Calculated properties

Q: What does r2SCAN give for ordered Sr<sub>3</sub>Si<sub>0.75</sub>Ge<sub>0.25</sub>O [Pm, #6] (uniaxial strain ∥ [001]: +3%, transverse dimensions constant)?
A: The harmonic average of the effective mass of holes over crystal directions is 0.219 m0, the strain-induced change in total energy is 5.524 meV atom⁻¹ and the σ<sub>uniaxial</sub> (tensile > 0) is 2.276 GPa.

Task: estimate the LDA result for C<sub>6</sub>H<sub>8</sub>As<sub>2</sub> [P2<sub>1</sub>/c, #14].
Answer: harmonic average of the effective mass of holes over crystal directions 0.463 m0

Q: What does rev-vdW-DF2 give for ZrNAt [Pmmn]?
A: The harmonic average of the effective mass of holes over crystal directions is 0.283 m0, the Hill shear modulus is 25.32 GPa, the Young's modulus (Voigt–Reuss–Hill average) is 62.38 GPa and the Poisson's ratio ν<sub>H</sub> in the Hill approximation is 0.232.

Q: What does vdW-DF-cx give for MgLa<sub>2</sub>GeO<sub>6</sub> [R-3, #148] (remark: doubtful)?
A: The harmonic average of the effective mass of holes over crystal directions is 1.666 m0.

Q: What does TASK give for HfZr<sub>2</sub>SiC<sub>4</sub> [P3m1, #156] (remark: doubtful)?
A: The harmonic average of the effective mass of holes over crystal directions is 1.145 m0.

Task: estimate the r2SCAN+D3(BJ) result for InAlS<sub>2</sub>Se [Cmc2<sub>1</sub>, #36] ((010)-plane biaxial strain: -1.5%) (remark: doubtful).
Answer: harmonic average of the effective mass of holes over crystal directions 0.855 m0

Q: What does LAK give for ordered In<sub>0.4</sub>Al<sub>0.6</sub>As<sub>0.8</sub>Sb<sub>0.2</sub> [Imm2, #44] (with the lattice vectors of Ga<sub>2</sub>Al<sub>3</sub>As<sub>4</sub>Sb)?
A: The harmonic average of the effective mass of holes over crystal directions is 0.385 m0.

Q: What does vdW-DF-cx give for CdZn5S4Te2 [R3]?
A: The harmonic average of the effective mass of holes over crystal directions is 0.339 m0.